## Zr₂TiS₂Se₄ (P3m1, #156)
PBEsol results
electronic density of states near the Fermi level (within about 0.2 eV): 0.138 states/eV per atom

## magnesium selenide (MgSe) (P4₂/mnm, #136)
PBEsol results
lowest zone-center optical phonon frequency (negative if imaginary): 22.56 cm-1
isotropic average of the lattice thermal conductivity tensor at 300 K: 6.552 W/(m K)
lattice thermal conductivity κ_⊥ (normal to c) at 300 K: 5.930 W/(m K)
c-axis lattice thermal conductivity at 300 K: 7.795 W/(m K)
orientation-averaged phonon thermal conductivity at 300 K for isotopically pure material: 6.765 W/(m K)

## InGa2AlO6 (R-3), -0.75% biaxial strain in the (0001) plane
PBEsol results
low-frequency dielectric constant: 13

## ZrCo₃B (Pm3̄m, #221)
PBEsol results
remark: doubtful: the average over energy may be far from the value at the Fermi level itself, and can even change the other way
electronic density of states near the Fermi level (within about 0.2 eV): 0.253 states/eV per atom